formula	space group	method	magnetization M [μB/atom]
silver mercury fluoride (AgHg2F3)	C2/m	r²SCAN+D4	0.00
Mg6AuIn3	P4/mmm	r2SCAN	0.00
calcium indium chromium selenide (CaInCrSe4)	Imma	r2SCAN	0.00
V-Ru-Ga compound VRu4Ga3	I4/mmm	r2SCAN	0.00
La-Ir compound La4Ir	I41/amd	PBEsol	0.00
SrFe2(PO4)2	P21/c	r²SCAN+U	0.00
calcium vanadium nitride (Ca3VN3)	Cmcm	r2SCAN	0.00
manganese zirconium oxide (MnZrO3)	R-3	HSE06	0.00